According to r2SCAN+D3(BJ)-ATM+SOC, S on the Se site (S$_\text{Se}$) in hexagonal ordered YTe$_{0.5}$Se$_{0.5}$ (P6$_3$/mmc) (1 of 8 replaced) (remark: doubtful: it includes the strain energy of another functional's geometry) has a substitution energy of -0.65 eV. According to r2SCAN+rVV10, Cl substituting for S (site 3 of 3) in Mg2Pb2S3Se (Pm) (1 in 12) has a substitution energy of 0.31 eV. According to r²SCAN, Sb on the S site (Sb$_\text{S}$) (site 1 of 3) in hexagonal BeLa$_3$LuS$_7$ (P6$_3$) (1 of 14 replaced) has a substitution energy of 3.93 eV. According to PET-OMat-S+D3(BJ) (machine-learned potential), P substituting for S (next to 1 Zn) in Zn2In2S5 (R3m) (1 in 20) has a substitution energy of 2.10 eV. According to HSE, Tl substituting for Hg in Cd3Hg2S3Se2 (C2) (1 in 6) (remark: doubtful: it includes the strain energy of another functional's geometry) has a substitution energy of 0.69 eV. At the GGA-PBEsol level, N substituting for O (6-fold site) in BaPbTa2O6 (Cmmm) (1 in 18) shows a substitution energy of 2.03 eV. At the vdW-DF-cx level, Si on the O site (Si$_\text{O}$) (next to 1 Mg and 2 Mo) in wolframite-type MgMoO$_4$ (P2/c) (1 of 16 replaced) (remark: doubtful: it includes the strain energy of another functional's geometry) shows a substitution energy of 5.21 eV. According to r²SCAN, Ge on the Ta site (Ge$_\text{Ta}$) in monoclinic Ba$_2$BiTaO$_6$ (1 of 4 replaced) has a substitution energy of 6.48 eV. According to N12, Cl substituting for S in Y2S2Se (Immm) (1 in 14) (remark: doubtful: it includes the strain energy of another functional's geometry) has a substitution energy of 0.35 eV. According to r2SCAN+rVV10, Cl on the P site (Cl$_\text{P}$) (9-fold site) in hexagonal MgCo$_6$P$_4$ (P$\bar{6}$m2) (1 of 12 replaced) has a substitution energy of 4.94 eV. According to AM05, Sb on the As site (Sb$_\text{As}$) (site 2 of 2) in monoclinic Sc$_5$As$_4$Se (C2/m) (1 of 12 replaced) (remark: doubtful: it includes the strain energy of another functional's geometry) has a substitution energy of 1.27 eV. According to HSE, Zr on the Hf site (Zr$_\text{Hf}$) (14-fold site) in cubic Hf$_4$O (Pm$\bar{3}$m) (1 of 32 replaced) (remark: doubtful: it includes the strain energy of another functional's geometry) has a substitution energy of -0.14 eV. According to GGA-PBEsol, Se on the Sb site (Se$_\text{Sb}$) (next to 1 Ga and 3 In) in trigonal InGa$_2$AsSb$_2$ (P3m1) (1 of 8 replaced) has a substitution energy of -0.64 eV. According to GGA-PBEsol, Mg on the Pt site (Mg$_\text{Pt}$) in L12 Fe$_3$Pt (Pm$\bar{3}$m) (1 of 8 replaced) has a substitution energy of 1.25 eV. According to optB86b-vdW, vanadium on the Sn site in trigonal IrSn (P$\bar{3}$m1) (1 of 18 replaced) (remark: doubtful: it includes the strain energy of another functional's geometry) has a substitution energy of 0.61 eV. At the HSE06+D3(BJ) level, Zn on the In site (Zn$_\text{In}$) (site 1 of 2) in rhombohedral In$_3$Te$_4$ (R$\bar{3}$m) (1 of 12 replaced) shows a substitution energy of 0.23 eV. At the r²SCAN level, Ni substituting for Cu in AgCuHgGeS4 (I-4) (1 in 4) shows a substitution energy of 0.55 eV. According to HSE, Ir on the Pt site (Ir$_\text{Pt}$) (next to 3 Pt and 3 Te) in mitrofanovite Pt$_3$Te$_4$ (1 of 12 replaced) has a substitution energy of 0.85 eV. According to DFT-LDA, Li on the Zn site (Li$_\text{Zn}$) in tetragonal TiZnIn$_2$ (P4/mmm) (1 of 8 replaced) (remark: doubtful: it includes the strain energy of another functional's geometry) has a substitution energy of -0.61 eV. At the DFT-LDA level, Bi on the Mg site (Bi$_\text{Mg}$) in tetragonal MgZnSn$_2$As$_4$ (I$\bar{4}$) (1 of 5 replaced) (remark: doubtful: it includes the strain energy of another functional's geometry) shows a substitution energy of 2.57 eV. At the GGA-PBEsol level, Se on the S site (Se$_\text{S}$) (3-fold site) in rhombohedral Hf$_5$S$_8$ (R$\bar{3}$m) (1 of 16 replaced) shows a substitution energy of 0.50 eV. At the r2SCAN+D3(BJ) level, Mg on the Na site (Mg$_\text{Na}$) in tetragonal NaLiBa$_2$H$_6$ (P4/mmm) (1 of 4 replaced) (remark: doubtful: it includes the strain energy of another functional's geometry) shows a substitution energy of 0.27 eV. At the r2SCAN+SOC level, Cd substituting for Ga in Sr3Ga2As4 (C2/m) (1 in 6) shows a substitution energy of 0.37 eV. At the r²SCAN level, Nb substituting for Co in VCo3 (Pm-3m) (1 in 24) shows a substitution energy of 1.06 eV. According to r²SCAN, S on the P site (S$_\text{P}$) in tetragonal Zr$_4$CuP (P4/mcc) (1 of 4 replaced) has a substitution energy of -0.13 eV. At the HSE level, Se on the Br site (Se$_\text{Br}$) in tetragonal KHBr$_2$ (I4/mcm) (1 of 16 replaced) shows a substitution energy of 2.19 eV. According to optB88-vdW, P substituting for N in Ti3Ga2N (P4132) (1 in 4) (remark: doubtful: it includes the strain energy of another functional's geometry) has a substitution energy of 2.48 eV. At the GGA-PBEsol level, Sb substituting for Si in γ-Y2Si2O7 (P21/c) (1 in 8) shows a substitution energy of 6.55 eV. At the vdW-DF2 level, Bi on the Te site (Bi$_\text{Te}$) (site 2 of 3) in monoclinic WMo$_3$Se$_5$Te$_3$ (Pm) (1 of 6 replaced) shows a substitution energy of 1.27 eV. At the GGA-PBEsol level, S on the Se site (S$_\text{Se}$) (site 1 of 3) in monoclinic Sc$_6$SbSe$_5$ (C2/m) (1 of 20 replaced) shows a substitution energy of -0.72 eV. At the r²SCAN level, Sr on the Y site (Sr$_\text{Y}$) in monoclinic YRu$_2$CP (C2/c) (1 of 6 replaced) shows a substitution energy of 1.56 eV. At the MS-B86bl level, Cl on the Se site (Cl$_\text{Se}$) in hexagonal TaMo$_3$S$_6$Se$_2$ (P$\bar{6}$m2) (1 of 8 replaced) (remark: doubtful: it includes the strain energy of another functional's geometry) shows a substitution energy of -0.87 eV.